Ge1 N4 Si2 (space group No. 11), carbon at the nitrogen position (site 3 of 4), 1/16 substitution / DFT (PBEsol) / total magnetic moment per cell: 1 μB / highest spin magnetic moment among all atomic sites: 0.385 μB